PET-OMat-S (machine-learned potential) predicts that monoclinic Hf2WGeO8 (P2) has a bulk modulus of 129 GPa.

DFT (PBE) predicts that zinc-blende ZnS (F-43m) has a bulk modulus of 70 GPa. As measured, ZnS (F-43m) has a bulk modulus of 77.1 GPa (cubic).

PET-OMat-S (machine-learned potential) predicts that Cu2Fe2AsSb (P4mm) has a bulk modulus of 93 GPa.

MACE-MPA-0 (machine-learned potential) predicts that monoclinic MgSiTa2O8 (P2) has a bulk modulus of 186 GPa.

PET-OMat-S (machine-learned potential) gives ErReNi4 (F-43m) a bulk modulus of 161 GPa.

rigid-ion Morse (force field) gives ZnSiO3 (R32) a bulk modulus of 220 GPa. As measured, ZnSiO3 (ilmenite) has a bulk modulus of 216 GPa (K' assumed 4, static compression XRD).

MACE-MPA-0 (machine-learned potential) predicts that Ag2Ga3 (P-3m1) has a bulk modulus of 58 GPa.

EAM (force field) gives Fe2PtPd (Cmmm) a bulk modulus of 194 GPa.